Simulation summary

| Formula | Method | Remark | Result |
|---|---|---|---|
| decomposition of surface-bound CH3C(N)CH2O to surface-bound CH3C(CH2)N and oxygen adatom on Cu(111) | rev-vdW-DF2 | not checked against measurements | ΔE_rxn (species adsorbed separately) 0.52 eV |
| gaseous CF | ωB97M-V//PBE0-D3(BJ) | - | electronic ground-state spin multiplicity 2 |